Computed values

When Rh2Co8Pt [C2/m] is calculated with PBEsol, the mean atomic volume is 11.6 A^3/atom.
We ran HSE06 on a Mo(Ti)[0] center (next to 11 Mo and 3 Ti) in Ti₃Mo₁₃ [Amm2, orthorhombic] (32-atom cell, Ti-rich) (remark: doubtful: it includes the strain energy of another functional's geometry) and found that its energy of formation is 0.15 eV.
When V₃PtN [C2/m, monoclinic] is calculated with HSE06, the calculated band gap E_g is 0.00 eV.
When an As(Ge) center (9-fold site) in LaNi₆Ge₄ [P-6m2, hexagonal] (1 in 12) is calculated with HSE06, the density of electronic states g(E) within roughly 0.4 eV on either side of the Fermi level is 0.446 states/eV per atom.
We ran HISS on the (010) face of Mg₂CdZnSe₄ [Cm, monoclinic] (4.2 Å film) and found that its EA is 3.10 eV.
When a Heᵢ[0] center in Ag₂Cu [P4/mmm, tetragonal] (24-atom cell) is calculated with PBEsol, the density of electronic states g(E) within roughly 0.4 eV on either side of the Fermi level is 0.257 states/eV per atom.
When the (110) face of MgZnTe₂ [I-42d, tetragonal] (11.1 Å film) is calculated with r2SCAN+rVV10, the calculated minimum direct energy gap is 2.638 eV.
When a P(C) center in Ti₂VCN₂ [I4mm, tetragonal] (1 in 5) is calculated with MACE-MPA-0 (machine-learned potential), the substitutional energy is 1.23 eV.
We ran r²SCAN on KAuS₂ [P4/mbm, tetragonal] and found that its mean atomic volume is 24.8 A^3/atom.
We ran HSE06+D3(BJ) on a Ga(Te)[0] center (site 1 of 4) in InGa₃Te₂Se₂ [P3m1, trigonal] (48-atom cell) and found that its calculated maximum bandgap in the neighbourhood of the Fermi energy is 0.405 eV and its calculated E_LUMO − E_HOMO is 0.000 eV.
We ran PBEsol on an Al(As)[0] center (site 1 of 8) in InAl₃B₄As₈ [Cm, monoclinic] (48-atom cell) and found that its density of electronic states g(E) within roughly 0.4 eV on either side of the Fermi level is 0.106 states/eV per atom.
We ran PBEsol+D3(BJ) on the (100) face of K₂MgGeSe₄ [I-42m, tetragonal] (11.9 Å film) and found that its EA is 3.64 eV.